DFT results

* ordered W₀.₅Mo₀.₅S₂, 2D form, +1.5% uniaxial strain along a shortest lattice vector: Stillinger-Weber (force field) E(ε) − E(0) 2.141 meV/atom, uniaxial stress (tension positive) 1.605 N/m
* YAlN2 (P3m1), -2.4% biaxial strain in the (0001) plane: PET-OMAD-S (machine-learned potential) E(ε) − E(0) 10.09 meV/atom, average of the two in-plane principal stresses (tension taken as positive) -5.093 GPa